DFT results

We ran DFT (PBEsol) on a single Sn adatom at an A step (with a square microfacet) of Ti(0001) and found that its nearest-neighbour distance to Ti at the foot of the step is 2.80 Å and its size of the Hirshfeld local spin moment at the step foot is 0.01 μ_B.